Calculated properties

Formula & Case & Method & Remark & Result \\
\hline
arsenic vacancy (V_As) close to the interface of indium-terminated InAs(001) with HfO$_2$ & 8.1 Å into the InAs from interface 1, the upper cation-terminated (001) face of InAs against HfO2, at a site bonded to 4 In & hybrid DFT (HSE06) & one site in one model; one charge is only metastable; this method missed its lab check & Fermi level position above the InAs VBM where the stable charge state changes between +3 and +2 0.36 eV; (+3/+2) charge transition level below the CBM of InAs -0.11 eV; (+3/+2) charge transition level above the a-HfO$_2$ VBM 2.92 eV; trap level (+3/+2) below E$_C$ of a-HfO$_2$ 2.64 eV; Fermi level position above the InAs VBM where the stable charge state changes between +2 and +1 -0.22 eV; (+2/+1) charge transition level below the CBM of InAs 0.46 eV \\
arsenic vacancy (V_As) close to the interface of indium-terminated InAs(001) with Al$_2$O$_3$ & 2.0 Å into the InAs from interface 1, the upper cation-terminated (001) face of InAs against Al2O3 & TASK & one site in one model; a nearby site is lower; a lower state of another sort isn't counted; includes a wider rearrangement of the stack; the defect moves or rebonds away from this site; the same calculation in HSE06 missed its lab check & Fermi level position above the InAs VBM where the stable charge state changes between +3 and +1 0.09 eV \\